First-principles data

harmonic transition-state theory on r2SCAN+rVV10//rev-vdW-DF2 gives cleavage of iodine from surface-bound SiF3I, with SiF3 and I both staying adsorbed, on TaSi2(10-12) terminated by silicon (remark: the same calculation in rev-vdW-DF2 missed its lab check on barriers; the surface itself rearranges) a log10 of the backward rate constant in s⁻¹ (300 °C, per site at unit coverages) of -1.6.
PBE0-D3(BJ)//ωB97X-D3(BJ) gives the gas-phase dissociative ionization e⁻ + Si(OH)(OtBu) → Si(OH)⁺ + OtBu + 2 e⁻ (remark: not checked against measurements) a thermochemical threshold energy at 0 K of 11.41 eV.